First-principles data

Formula; Space group; Case; Functional; Remark; Energy of substitution [eV]
Ba3 Bi1 O9 Sc2; P-3m1; calcium on the barium site (Ca_Ba) (site 2 of 2), 1-in-6 replacement; rev-vdW-DF2; doubtful: it includes the strain energy of another functional's geometry; 0.60
Co5 Fe4; I4/mmm; aluminum on the iron site (Al_Fe), 1-in-12 replacement; PBEsol; -; -0.96
La3 N1 O1 S2; C2/m; bromine on the sulfur site (Br_S) (6-fold site), 1-in-8 replacement; HSE06; doubtful: it includes the strain energy of another functional's geometry; 1.23
Ba1 Ga1 Pt1 Sn2; I4mm; europium on the barium site (Eu_Ba), 1-in-5 replacement; HSE06; -; 0.19
Cr1 V5 W2; I4/mmm; molybdenum on the chromium site (Mo_Cr), 1-in-4 replacement; PET-OMat-S (machine-learned potential); -; -0.23
Ba1 La1 Mg1 O6 Ru1; I-4; strontium on the barium site (Sr_Ba), 1-in-4 replacement; PBEsol; not the ground state; -0.20
Fe3O4; I41/amd; As substituting for O, 1 in 16; HSE06; doubtful: it includes the strain energy of another functional's geometry; 5.33
F2 O3 Te2; P-1; phosphorus on the oxygen site (P_O) (site 3 of 3), 1-in-12 replacement; PBEsol; doubtful: it includes the strain energy of another functional's geometry; 4.18
wolframite-type ZnMoO4; -; arsenic on the oxygen site (As_O) (2-fold site), 1-in-16 replacement; BEEF-vdW; doubtful: it includes the strain energy of another functional's geometry; 4.94
Hf1 N1 Zr2; R-3m; fluorine on the nitrogen site (F_N), 1-in-7 replacement; r2SCAN; -; -0.01
Ca1 Co1 Sb2; P4/nmm; gold on the cobalt site (Au_Co), 1-in-8 replacement; PBEsol; -; 0.09
H1 K1 Rb2 Te1; P4/mmm; arsenic on the tellurium site (As_Te), 1-in-8 replacement; PET-OMat-S (machine-learned potential); -; 2.50
rutile VO2; -; iron on the vanadium site (Fe_V), 1-in-8 replacement; r2SCAN; -; 3.33
Ge5Si7; Pm; As substituting for Ge (site 1 of 5), 1 in 10; HSE06; doubtful: it includes the strain energy of another functional's geometry; 0.67
Ba1 C2 F2 O6 Pb2; R-3m; copper on the lead site (Cu_Pb), 1-in-8 replacement; MACE-MPA-0+D3(BJ) (machine-learned potential); -; 2.95
Mo3 Re1 S4 Se4; Imm2; scandium on the molybdenum site (Sc_Mo) (next to 4 S and 2 Se), 1-in-6 replacement; rVV10; -; -2.27